We ran binary-encounter-Bethe (BEB) theory on Hartree-Fock orbitals with an ωB97M-V threshold on gaseous SiH3F (name: fluorosilane) (remark: not checked against measurements) and found that its total electron ionization cross section at 15 eV is 0.440 Å², its total electron ionization cross section at 20 eV is 1.41 Å², its total electron ionization cross section at 30 eV is 3.11 Å², its total electron ionization cross section at 50 eV is 4.49 Å², its total electron ionization cross section at 70 eV is 4.84 Å² and its total electron ionization cross section at 100 eV is 4.79 Å².
We ran binary-encounter-Bethe (BEB) theory on Hartree-Fock orbitals with an ωB97M-V threshold on gaseous RhF5 (name: rhodium pentafluoride) (remark: not checked against measurements; its ionization threshold is unsure; Hartree-Fock's electronic state may differ from DFT's) and found that its total electron ionization cross section at 15 eV is 0.0297 Å², its total electron ionization cross section at 20 eV is 0.457 Å², its total electron ionization cross section at 30 eV is 2.72 Å², its total electron ionization cross section at 50 eV is 5.66 Å², its total electron ionization cross section at 70 eV is 7.06 Å² and its total electron ionization cross section at 100 eV is 7.88 Å².
When gaseous SiEtF3 (name: ethyltrifluorosilane) is calculated with binary-encounter-Bethe (BEB) theory on Hartree-Fock orbitals with an ωB97M-V threshold (remark: not checked against measurements), the total electron ionization cross section at 15 eV is 0.315 Å², the total electron ionization cross section at 20 eV is 1.63 Å², the total electron ionization cross section at 30 eV is 4.88 Å², the total electron ionization cross section at 50 eV is 8.24 Å², the total electron ionization cross section at 70 eV is 9.44 Å² and the total electron ionization cross section at 100 eV is 9.78 Å².
When gaseous GeH4 (name: germane) is calculated with binary-encounter-Bethe (BEB) theory on Hartree-Fock orbitals with an ωB97M-V threshold (remark: not checked against measurements), the total electron ionization cross section at 15 eV is 0.997 Å², the total electron ionization cross section at 20 eV is 2.48 Å², the total electron ionization cross section at 30 eV is 4.33 Å², the total electron ionization cross section at 50 eV is 5.38 Å², the total electron ionization cross section at 70 eV is 5.35 Å² and the total electron ionization cross section at 100 eV is 4.91 Å².
We ran binary-encounter-Bethe (BEB) theory on Hartree-Fock orbitals with an ωB97M-V threshold on gaseous TaF5(NH3) (name: amminepentafluorotantalum) (remark: not checked against measurements; Hartree-Fock's electronic state may differ from DFT's) and found that its total electron ionization cross section at 15 eV is 0.0682 Å², its total electron ionization cross section at 20 eV is 0.822 Å², its total electron ionization cross section at 30 eV is 4.06 Å², its total electron ionization cross section at 50 eV is 7.70 Å², its total electron ionization cross section at 70 eV is 9.37 Å² and its total electron ionization cross section at 100 eV is 10.2 Å².
When gaseous MnO3 (name: manganese trioxide) is calculated with binary-encounter-Bethe (BEB) theory on Hartree-Fock orbitals with an ωB97M-V threshold (remark: not checked against measurements; its ionization threshold is unsure; Hartree-Fock's electronic state may differ from DFT's), the total electron ionization cross section at 15 eV is 0.160 Å², the total electron ionization cross section at 20 eV is 0.950 Å², the total electron ionization cross section at 30 eV is 2.76 Å², the total electron ionization cross section at 50 eV is 4.76 Å², the total electron ionization cross section at 70 eV is 5.60 Å² and the total electron ionization cross section at 100 eV is 6.01 Å².